Task: estimate the DFT (r2SCAN) result for GaZn2Pt9 in P4/mmm.
Answer: 5d orbital population per Pt atom (occupied states) 9.0, occupied Pt 5d band centre relative to E_F -3.37 eV, 3d orbital population per Zn atom (occupied states) 10, occupied Zn 3d band centre relative to E_F -7.06 eV, 4s orbital population per Ga atom (occupied states) 1.3 and occupied Ga 4s band centre relative to E_F -6.86 eV

Task: estimate the DFT (r2SCAN) result for Al3Ni6Mg in P2_1/m (remark: metallic, and in good metals electrons carry most of the heat).
Answer: ratio of bulk to shear moduli (K/G) 2.46, longitudinal wave speed c_L 6.20 km/s, transverse sound velocity 3.18 km/s, Debye velocity 3.56 km/s, Debye characteristic temperature 466 K and lower limit of lattice thermal conductivity 1.3 W/m-K